Calculated properties

Within DFT (PBEsol), a neutral Cs-site vacancy (VCs) in cesium rubidium telluride CsRbTe (space group F-43m) (24-atom cell) is found to have a M_tot per cell of 1 μ_B and a maximum site-projected spin moment of 0.123 μ_B.
Within HSE06 hybrid DFT, Ni5Au (space group Cmmm) (remark: doubtful: the cell isn't fully relaxed) is found to have a N(E) within ~0.4 eV of E_F of 0.277 states/eV per atom, a spin polarisation in the vicinity of the Fermi level of -23.89 % and a maximum site-projected spin moment of 1.032 μ_B.
Neutral N in an interstitial position (N_i) in La2Zn4InGa3 intermetallic (space group P-4m2) (30-atom cell) was studied in DFT (PBEsol), where its N(E) within ~0.4 eV of E_F equals 0.316 states/eV per atom.
the lanthanum rhodium silicide LaRhSi (space group P213) was studied in r2SCAN meta-GGA, where its lattice parameter along the a axis equals 6.392 Å, its density equals 6.863 g cm⁻³, its mean nearest-neighbour (NN) spacing equals 2.595 Å and its separation of the closest pair of atoms equals 2.322 Å.